Computed values

At the r2SCAN-L level, Zn_Al (next to 6 Al, 2 Mo, 2 Rh and 2 W) in Al5MoRhW (space group P4/mmm) (substitution level 1/20) (remark: doubtful: it includes the strain energy of another functional's geometry) shows a substitution energy of 0.64 eV.
According to r2SCAN-L, Ga_B in B2CrTa2 (space group P4/mbm) (substitution level 1/12) has a density of states within about 0.4 eV of the Fermi level of 0.298 states/eV per atom.
According to r2SCAN, ordered ZnSe0.2Te0.8 (space group I-4m2) has a mean electron mass of 0.12 m_e.
According to HSE03, Ir4PSb3ScTa2Y (space group Pm) (remark: doubtful: it includes the strain energy of another functional's geometry) has an energy of mixing from YScTa2Ir4Sb4 and YScTa2Ir4P4 in the Pm structure of 31.09 meV/atom.
At the r2SCAN+rVV10 level, Zn_In in Bi2In2Te5 (space group P-3m1) (substitution level 1/8) (remark: doubtful) shows a density of states within about 0.4 eV of the Fermi level of 0.318 states/eV per atom.
According to AM05, Bi_Po (next to 2 La and 4 Y) in LaPo4Y3 (space group Pm-3m) (substitution level 1/16) has a density of states within about 0.4 eV of the Fermi level of 0.712 states/eV per atom.
According to LDA, UNi4In (space group F-43m) has a density of states within about 0.4 eV of the Fermi level of 1.827 states/eV per atom.
According to HSE06, the Cs2H4Pd(100) surface (space group P42/mnm) (thickness t = 15.3 Å) has a distance between the film's outermost nuclei of 14.30 Å and a shortest distance between two atoms of 1.632 Å.